DFT results

[HSE06+SOC] 57R-SiC (R3m), electrons: maximum PF/τ at 300 K with a Seebeck coefficient of at least 100 μV/K in magnitude = 4.2 ×10¹⁰ W/(m K² s), maximum PF/τ at 600 K with a Seebeck coefficient of at least 100 μV/K in magnitude = 27 ×10¹⁰ W/(m K² s)
[r2SCAN] KCuHgF6 (#149): EFG Vzz (Hg) = 17.2 ×10²¹ V/m², Hg quadrupolar asymmetry parameter ηQ = 0.00, abs(CQ) for Hg = 161 MHz, highest-frequency Hg NQR line = 80.3 MHz